[r²SCAN] GeRuO4 (space group P21/c): shear modulus = 135 GPa, Young's modulus (Y) = 345 GPa
[PBEsol+DMFT at 600 K with a fixed double counting, paramagnetic] Nb2Fe (space group Cmmm), double counting: fixed, bands: pbesol, kelvin: 600: gap in the paramagnetic DMFT spectral function = 0.0 eV, mass enhancement m*/m from DFT+DMFT = 1.74, DMFT electronic specific heat coefficient per formula unit = 12.2 mJ/(mol K²), largest long-lived local moment along one axis in paramagnetic DMFT = 0.74 μ_B, maximum root-mean-square z component of the instantaneous local moment in DMFT = 1.93 μ_B
[r²SCAN] MnTcF6 (space group P2/c): calculated energy band gap = 1.36 eV
[r²SCAN+rVV10] monoclinic NbV7Te8 (space group C2/m): magnetization M = 0.00 μB per atom
[r²SCAN+rVV10] tetragonal Cu3SiTe (space group I4/mmm): magnetization M = 0.00 μB per atom
[r²SCAN] Ba5Zr2P3 (space group P-6m2): formation energy per atom = -0.72 eV per atom
[r²SCAN+rVV10] delafossite copper gallium oxide (space group R-3m): shear modulus = 66 GPa, Young's modulus (Y) = 178 GPa
[r²SCAN] Ti2MoFe6 (space group P-3m1), (01-13) surface: workfunction = 4.60 eV
[r²SCAN+rVV10] trigonal Hg4PoTe3 (space group P3121): shear modulus = 14 GPa, Young's modulus (Y) = 35 GPa
[r²SCAN] monoclinic Mg2MoO5 (space group Cc): ρ = 4.19 g/cc, atomization energy per atom = 5.45 eV per atom
[r²SCAN+rVV10] WOSe (space group Pnma): calculated energy band gap = 1.46 eV
[r²SCAN+U] rhombohedral HgNi3O4 (space group R-3m): ρ = 8.88 g/cc, energy above the lowest-energy combination of other phases = 98 meV atom⁻¹
[r²SCAN] orthorhombic gadolinium pyrosilicate (space group Pnma) (remark: not an altermagnet, but too close in energy to one to be ranked): transport spin polarization for the optimal current direction = 0.00 %, maximum altermagnetic spin splitting = 0.00 eV, mean altermagnetic spin-splitting energy ⟨ΔE⟩ = 0.000 eV
[GGA-PBEsol] hexagonal ThMg2CrC2N2 (space group P63/mmc): shear modulus = 66 GPa, Young's modulus (Y) = 169 GPa
[r²SCAN+rVV10] monoclinic CuAl2SiTe6 (space group P2/m): ρ = 5.01 g/cc, energy above the lowest-energy combination of other phases = 22 meV atom⁻¹, atomization energy per atom = 3.45 eV per atom
[r²SCANh] trigonal LiFeSe2 (space group P3m1): maximum local magnetic moment = 3.67 μ_B, volume magnetization μ0M = 0.00 T, energy of the lowest non-ferromagnetic order relative to the ferromagnetic state = -180 meV per magnetic atom
[r²SCAN] hexagonal MoFeSi (space group P-62m): ρ = 7.66 g/cc, atomization energy per atom = 5.28 eV per atom, density of states at the Fermi energy = 0.309 per eV per atom
[r²SCANh] tetragonal NaCaAlIrO6 (space group P4/n): maximum local magnetic moment = 1.08 μ_B, volume magnetization μ0M = 0.00 T, energy of the lowest non-ferromagnetic order relative to the ferromagnetic state = -93 meV per magnetic atom
[r²SCAN] orthorhombic LuCoIn2 (space group Cmcm): maximum local magnetic moment = 1.36 μ_B, volume magnetization μ0M = 0.00 T, modulus of the electron spin polarization P(EF) = 0.00 %, energy of the lowest non-ferromagnetic order relative to the ferromagnetic state = -17 meV per magnetic atom
[r²SCAN+rVV10] trigonal Co2Sc2Se5 (space group P3m1): volume = 22.5 Å³/atom
[r²SCAN+rVV10] hexagonal MgNiGe3As4 (space group P63/mmc): ρ = 5.60 g/cc, energy above the lowest-energy combination of other phases = 380 meV atom⁻¹, atomization energy per atom = 3.34 eV per atom, density of states at the Fermi energy = 0.57 per eV per atom
[r²SCAN] orthorhombic Ag3ScGeO5 (space group Cmc21): ρ = 6.61 g/cc, energy above the lowest-energy combination of other phases = 36 meV atom⁻¹, atomization energy per atom = 4.63 eV per atom
[r²SCAN] triclinic TiMn3Si8B48 (space group P1): shear modulus = 142 GPa, Young's modulus (Y) = 335 GPa
[r²SCAN+rVV10] trigonal Al2IrO6 (space group P-31m): volume = 10.7 Å³/atom
[r²SCAN+rVV10] monoclinic Bi2WTe5 (space group P21/m): calculated energy band gap = 0.00 eV
[r²SCAN] NbCr2C2 (space group R-3m), (01-15) surface: workfunction = 4.10 eV
[PBEsol+DMFT at 600 K with J = 0.77 eV and a fixed double counting, paramagnetic] 1T-vanadium disulfide, j: 0.77, double counting: fixed, kelvin: 600: gap in the paramagnetic DMFT spectral function = 0.0 eV, mass enhancement m*/m from DFT+DMFT = 1.60, DMFT electronic specific heat coefficient per formula unit = 11.2 mJ/(mol K²), largest long-lived local moment along one axis in paramagnetic DMFT = 0.60 μ_B, maximum root-mean-square z component of the instantaneous local moment in DMFT = 1.92 μ_B
[r²SCAN+rVV10] YBiCoS5 (space group P-1) (remark: the magnetic order is undecided): magnetization M = 0.12 μB per atom
[r²SCAN+rVV10] orthorhombic La2FeTe4 (space group Immm): calculated energy band gap = 0.00 eV
[r²SCAN+rVV10] monoclinic Ge5Te3 (space group P21/m): formation energy per atom = 0.01 eV per atom
[r²SCAN+DMFT at 600 K with a fixed double counting, paramagnetic] orthorhombic Pd3B (space group Pnma): gap in the paramagnetic DMFT spectral function = 0.0 eV, mass enhancement m*/m from DFT+DMFT = 1.03; vs lab value: band gap = 0 eV (metallic, no gap)
[mBJ] orthorhombic La2RuN3 (space group Immm): calculated difference between the lowest direct gap and the fundamental band gap in mBJ = 0.02 eV